DFT results

Compound & Space group & System & Functional & Result \\
\hline
rhombohedral perovskite LaAlO3 & - & F interstitial defect (F_i) & DFT (r2SCAN) & Q_Bader(F), q = +1 -0.89 e; Q_Bader(F), q = -1 -0.82 e \\
galena (PbS) & Fm-3m & interstitial F & r²SCAN+rVV10 & Q_Bader(F), q = -1 -0.81 e \\